Calculated properties

hexagonal Ni3Co3V [P6_3/m], (10-10)-oriented surface, film thickness 11.4 Å by r2SCAN (remark: doubtful) -> work function 4.57 eV
fluorite-type Ga2Au, (1 1 1)-oriented surface, film thickness 10.5 Å by PBEsol -> work function 4.33 eV
rhombohedral Al4Pt2Ru [R-3m], (11-20)-oriented surface, film thickness 10.5 Å by HSE12s+SOC -> work function 4.91 eV
Ir4Cu [I4/m], (101) surface, 9.6 Å film by HSE06 -> work function 4.81 eV
trigonal TiHf3As4 [P3m1], (11-20)-oriented surface, film thickness 9.3 Å by r2SCAN -> work function 4.03 eV
orthorhombic RuMn5Nb6 [Immm], (0 0 1)-oriented surface, film thickness 6.5 Å by r2SCAN (remark: doubtful) -> work function 4.36 eV
WMo4Ge10 [Fmmm], (010) surface, 8.2 Å film by LDA -> work function 4.49 eV
Au3SbBi2, slab model of the (100) surface, ~14 Å thick ({11-20} of the parent hexagonal lattice) by HSE06 (remark: doubtful: this k-mesh is coarse for a metal) -> work function 4.28 eV
orthorhombic RuSb [Pnma], (0 1 0)-oriented surface, film thickness 7.6 Å by PBEsol -> work function 4.59 eV
orthorhombic Pd4InSb3 [Imm2], (0 1 0)-oriented surface, film thickness 11.2 Å by MS-B86bl (remark: doubtful: the cells may differ in a second way, such as a distortion that only some of them made, so their differences needn't come from the stated change) -> work function 4.79 eV
tetragonal PtEuGe3 [I4mm], (1 0 0)-oriented surface, film thickness 8.9 Å by r2SCAN -> work function 4.22 eV
Pt3TeS2Se3, As dopant on a Se site (site 3 of 3) in a sheet, site fraction 1/9 by WC (remark: doubtful) -> work function 5.09 eV
orthorhombic Al2Co3Ti [Cmmm], (0 1 0)-oriented surface, film thickness 12.2 Å by r2SCAN -> work function 4.59 eV
BiPdCa, slab model of the (110) surface, ≈7 Å thick, Ca → Y substitution at the outermost Ca sites by r2SCAN -> work function 4.10 eV
tetragonal PtCoZr4 [I422], (1 0 0)-oriented surface, film thickness 6.5 Å by r2SCAN -> work function 2.96 eV
ScHfCu [I4mm], (110) surface, 6.7 Å film by BLYP -> work function 2.44 eV